1. Mg$_4$(BH$_4$)(BO$_3$)$_2$F in P2$_1$/c, No. 14: r²SCAN+rVV10 shear modulus 45 GPa, Young's modulus 116 GPa
2. CuCrF$_8$ in Cmcm, No. 63: r²SCAN+U+rVV10 shear modulus 14 GPa, Young's modulus 35 GPa
3. Mg2MoO4 in Fd-3m: r²SCAN shear modulus 54 GPa, Young's modulus 147 GPa
4. Co$_3$Pd$_2$Cu$_4$H$_5$ in I4/mmm, No. 139: r²SCAN shear modulus 56 GPa, Young's modulus 151 GPa